{"compound": "SiH4 adsorbed on Si-terminated Mo3Si(110) precovered with 5.9 I per nm²", "system": "cell cross-section 1.35 nm^2", "method": "rev-vdW-DF2", "Si-H bond length within the adsorbate [Å]": 1.49}